We ran r2SCAN on Mg2Pt5ZnSi2 (P4/mbm) and found that its field gradient's asymmetry (Si) is 0.23.

We ran r2SCAN on La2Y3Ir2 (C2/m) and found that its field gradient's asymmetry (La) is 0.45, its field gradient Vzz (Ir) is -23.7 ×10²¹ V/m² and its field gradient's asymmetry (Ir) is 0.80.